DFT results

Sn at the Σ5 (210)[001] symmetric tilt grain boundary in fcc Rh, substituting for Rh, 3.1 solute atoms per nm² by r²SCAN + Landauer transport (remark: this method missed its lab check on pure metals' clean boundaries; may not be converged) -> ΔRA relative to the clean boundary 0.16 fΩ m², RA product 0.469 fΩ m², 1 − T̄ (T̄ = mean electron transmission probability) 52.5 %, ballistic Landauer conductance per unit area 1.119 ×10¹⁵ S/m²